Simulation summary

We ran DD-PBE0 on HSE06 geometries on the Ir_Hf defect in monoclinic hafnia (charge +2, spin 3/2, about C1 symmetry, nucleus: O with 1 Ir at 1.88 Å and 2 Hf at 2.29 to 2.33 Å, 1.88 Å from the atom with the most spin) (remark: the ground state is unsure) and found that its ¹⁷O A_iso is -9.36 MHz, its ¹⁷O anisotropic hfi parameter (A∥ − a)/2 is -10.6 MHz, its nuclear quadrupole coupling constant of ¹⁷O is -5.06 MHz and its net spin within the atom's Voronoi cell is 0.359 electrons.
When a nearest-neighbor Si_Al–C_O pair in alpha-aluminum oxide (R-3c) (charge +1, spin 1, about C1 symmetry, nucleus: O with 4 Al at 1.86 to 1.99 Å, 2.68 Å from the atom with the most spin) is calculated with r2SCAN on HSE06 geometries (remark: in a test radical the isotropic part was over 25% off the all-electron value), the ¹⁷O A_iso is -13.3 MHz and the ¹⁷O anisotropic hfi parameter (A∥ − a)/2 is -3.72 MHz.